Calculated properties

r²SCAN predicts that CW9 (No. 1) has an E_hull (compound itself excluded from the hull) of 70 meV per atom, an E_coh of 7.90 eV per atom and a DOS at the Fermi level of 0.34 per eV per atom.